GaVO₄ (space group No. 2) (gap: G0W0, wavelength: 193, period: 100, width: 30, height: 150) was studied in r²SCAN with the gap of G0W0@r²SCAN, with independent particles, where its index of refraction of the film at 193 nm equals 2.24 and its film k at 193 nm equals 1.15.
Within r²SCAN, with independent particles, MgAu₂O₄ (space group No. 80) (gap: own, wavelength: 193, period: 100, width: 30, height: 150) is found to have an index of refraction of the film at 193 nm of 1.77 and a film k at 193 nm of 1.51.